Simulation summary

WC gives triclinic IrRh3P8 [P1] (remark: doubtful: it includes the strain energy of another functional's geometry) an alloy formation enthalpy from the P21/c parent compounds RhP2 and IrP2 of -0.580 meV per atom.